triclinic CaO4Ru [P-1]
functional: DFT-r2SCAN
electron mass (at 34° from c): 8.5 m_e
electron mass (at 21° from the normal to the ac plane): 31 m_e

trigonal F9K3NiZn2 [P-3m1]
functional: r2SCAN+U
electron mass (in the ab plane): 4.7 m_e

orthorhombic MnRaS2 [Cmcm]
functional: r2SCAN+rVV10
electron mass (along a): 0.45 m_e
electron mass (along b): 0.84 m_e
electron mass (along c): 1.4 m_e

monoclinic CrF6Y [C2/m]
functional: r2SCAN+U+rVV10
electron mass (at 2° from c): 2.9 m_e
electron mass (at 2° from the normal to the bc plane): 4.9 m_e
electron mass (along b): 6.8 m_e

C30H20Cl2 [P-1]
functional: r2SCAN+rVV10
electron mass (at 4° from [01−1]): 1.6 m_e
electron mass (at 7° from the normal to the bc plane): 6.2 m_e
electron mass (at 6° from [011]): 26 m_e

orthorhombic La2S5Sn [Pbam]
functional: DFT-r2SCAN
electron mass (along a): 0.21 m_e
electron mass (along c): 0.21 m_e
electron mass (along b): 0.22 m_e

monoclinic Na3O4Pt [P2/c]
functional: DFT-r2SCAN
electron mass (at 2° from the normal to the ab plane): 19 m_e
electron mass (along b): 28 m_e
electron mass (at 2° from a): 34 m_e

Ruddlesden–Popper Ho2O5S2Ti2
functional: DFT-r2SCAN
electron mass (in the ab plane): 0.61 m_e

monoclinic C18H14N4OS [P21]
functional: r2SCAN+rVV10
electron mass (along b): 6.7 m_e
electron mass (at 19° from the normal to the bc plane): 25 m_e

monoclinic Mg3NP [P21/m]
functional: DFT-r2SCAN
electron mass (at 20° from the normal to the bc plane): 0.21 m_e
electron mass (along b): 0.30 m_e
electron mass (at 20° from c): 0.36 m_e

Na2Te4O9 [P-1]
functional: DFT-r2SCAN
electron mass (at 25° from the normal to the bc plane): 1.0 m_e
electron mass (at 22° from b): 1.2 m_e
electron mass (at 14° from [1−1−1]): 2.3 m_e

tetragonal CoH5Rb2 [P4/mmm]
functional: DFT-r2SCAN
electron mass (along c): 0.28 m_e

orthorhombic C3H3O2Br [Cmc21]
functional: r2SCAN+rVV10
electron mass (along c): 4.5 m_e
electron mass (along a): 5.0 m_e
electron mass (along b): 10 m_e

monoclinic AgBeCl4K [P21/m]
functional: r2SCAN+rVV10
electron mass (at 9° from the normal to the ab plane): 0.58 m_e
electron mass (across that direction): 0.47 m_e

triclinic C28H26N4O8 [P-1]
functional: r2SCAN+rVV10
electron mass (at 8° from [110]): 8.2 m_e
electron mass (at 19° from [1−10]): 13 m_e

monoclinic Cl5MgMnTl [C2/c]
functional: r2SCAN+U+rVV10
electron mass (at 8° from [101]): 1.0 m_e
electron mass (at 12° from [10−1]): 2.1 m_e
electron mass (along b): 5.8 m_e